Computed values

Experiment gives NaAlSiO4 (nepheline, P63) a shear modulus of 31.2 GPa (natural mineral, Vishnevya Mts), a Young's modulus of 70.1 GPa (natural mineral, Southeast Tuva) and a Poisson's ratio of 0.24 (natural mineral, Vishnevya Mts). SevenNet-l3i5 (machine-learned potential) predicts that NaAlSiO4 (#5) has a Hill shear modulus of 33.93 GPa, an isotropic Young's modulus in the Voigt–Reuss–Hill (VRH) scheme of 83.97 GPa, a highest Gamma-point phonon wavenumber of the calculated cell of 1029 cm-1, a total energy minus that of the I-4 configuration in which 100% of pairs are unlike of 39.33 meV per atom, a Poisson's ratio ν_H in the Hill approximation of 0.237 and a polycrystalline longitudinal sound velocity of 6.357 km s⁻¹.
MACE-MPA-0 (machine-learned potential) gives NaInAsH (P63mc) a Hill shear modulus of 14.30 GPa, an isotropic Young's modulus in the Voigt–Reuss–Hill (VRH) scheme of 35.88 GPa, an elastic stiffness constant C11 of 58.08 GPa, an elastic stiffness constant C12 of 19.36 GPa, an elastic stiffness constant C13 of 13.47 GPa and an elastic stiffness constant C33 of 27.43 GPa.
PET-OMat-S (machine-learned potential) gives Hf8Co3Cu (#21) a Hill shear modulus of 17.80 GPa, an isotropic Young's modulus in the Voigt–Reuss–Hill (VRH) scheme of 50.90 GPa, a Poisson's ratio ν_H in the Hill approximation of 0.430, a polycrystalline longitudinal sound velocity of 3.371 km s⁻¹, a speed of sound (shear waves, polycrystal) of 1.180 km s⁻¹ and an elastic Debye temperature θ_D of 152.2 K.
Stillinger-Weber (force field) predicts that Hg3Zn3Se4Te2 (#8) has a Hill shear modulus of 22.83 GPa, an isotropic Young's modulus in the Voigt–Reuss–Hill (VRH) scheme of 60.56 GPa, a Poisson's ratio ν_H in the Hill approximation of 0.327, a polycrystalline longitudinal sound velocity of 3.569 km s⁻¹, a speed of sound (shear waves, polycrystal) of 1.811 km s⁻¹ and an elastic Debye temperature θ_D of 200.9 K.